DFT results

According to transition-state theory on r2SCAN+rVV10, acetic acid adsorbed on model SiOCH: methylated a-SiO₂, 2.8 Si-CH₃ nm⁻², 1.4 OH nm⁻² (1.45 nm² cell) (remark: not checked against measurements; a lower, reacted state exists; one patch of a glass that a learned potential made; the slab may have a lower form) has an activation energy of non-dissociative desorption at 250 °C (Arrhenius) of 0.74 eV, a log10(ν_des / s⁻¹) for desorption of the intact molecule at 250 °C of 17.1, a log10(k_des/s⁻¹) for molecular desorption at 150 °C of 8.2, a log10(k_des/s⁻¹) for molecular desorption at 250 °C of 9.9, a log10(k_des/s⁻¹) for molecular desorption at 350 °C of 11.1 and a log10(k_des/s⁻¹) for molecular desorption at 450 °C of 11.9.
According to transition-state theory on optB88-vdW//r2SCAN+rVV10, MoCl5 adsorbed on a full inhibitor layer of (dimethylamino)trimethylsilane (bound by SiMe3(NMe2) → SiC5H14N* + ½ H2; 2.0 per nm²), less one molecule per cell, on W(110) (clean surface) (1.48 nm² cell) (remark: not checked against measurements; with estimated vibrations) has an activation energy of non-dissociative desorption at 400 °C (Arrhenius) of 6.69 eV, a log10(k_des/s⁻¹) for molecular desorption at 250 °C of -45.8, a log10(k_des/s⁻¹) for molecular desorption at 400 °C of -31.4 and a log10(k_des/s⁻¹) for molecular desorption at 550 °C of -22.3.
According to transition-state theory on rev-vdW-DF2//r2SCAN+rVV10, (cyclopentadienyl)tris(dimethylamido)hafnium adsorbed on a full inhibitor layer of trichloro(propyl)silane (bound by Si(nPr)Cl3 → SiC3H7Cl* + 2 Cl*; 1.3 per nm²), less one molecule per cell, on Ru(0001) (clean surface) (1.57 nm² cell) (remark: not checked against measurements; the inhibitors move aside, over an unknown barrier; with estimated vibrations) has an activation energy of non-dissociative desorption at 250 °C (Arrhenius) of 3.07 eV, a log10(k_des/s⁻¹) for molecular desorption at 150 °C of -12.7, a log10(k_des/s⁻¹) for molecular desorption at 250 °C of -5.7 and a log10(k_des/s⁻¹) for molecular desorption at 350 °C of -1.0.
According to transition-state theory on ωB97M-V//r2SCAN+rVV10, dimethylbis(methylcyclopentadienyl)hafnium adsorbed on a full inhibitor layer of acetic acid (bound by AcOH + NH2* → C2H3O2* + NH3; 4.3 per nm²), less one molecule per cell, on a-Si₃N₄ with 4.3 NH₂/nm² and 4.3 NH/nm² (1.16 nm² cell) (remark: not checked against measurements; crowded by its periodic images; one patch of a glass that a learned potential made; the slab has a lower form; with estimated vibrations) has an activation energy of non-dissociative desorption at 250 °C (Arrhenius) of 1.02 eV, a log10(k_des/s⁻¹) for molecular desorption at 150 °C of 6.2, a log10(k_des/s⁻¹) for molecular desorption at 250 °C of 8.6 and a log10(k_des/s⁻¹) for molecular desorption at 350 °C of 10.1.
According to transition-state theory on rev-vdW-DF2//r2SCAN+rVV10, bis(cyclopentadienyl)dihydridomolybdenum adsorbed on a full inhibitor layer of acetic acid (bound by AcOH + OH* → C2H3O2* + H2O; 5.4 per nm²), less one molecule per cell, on a-Al₂O₃ with a surface OH coverage of 7.2 per nm² (1.11 nm² cell) (remark: not checked against measurements; one patch of a glass that a learned potential made; the reference layer relaxed to a lower form; the slab has a lower form; with estimated vibrations) has an activation energy of non-dissociative desorption at 250 °C (Arrhenius) of 0.56 eV, a log10(k_des/s⁻¹) for molecular desorption at 150 °C of 10.4, a log10(k_des/s⁻¹) for molecular desorption at 250 °C of 11.7 and a log10(k_des/s⁻¹) for molecular desorption at 350 °C of 12.5.